[vdW-DF2] SiH3(NiPr2) on unpassivated TiN(100), intact molecule, surface coverage 0.86 nm^-2: minimum Si-N distance between adsorbate Si and surface N = 1.79 Å